With Tersoff (force field), we obtain for wurtzite gallium monoarsenide (under biaxial strain of +1.5% in the (0001) plane) a lowest optical phonon frequency at Γ (imaginary shown as negative) of 99.50 1/cm.